Simulation summary

Calculations on a (010)-oriented surface of Hg2Rb4O (C2/m, no. 12) (6.3 Å thin film) with r2SCAN+D3(BJ)-ATM yield a surface energy σ of 0.28 J m⁻².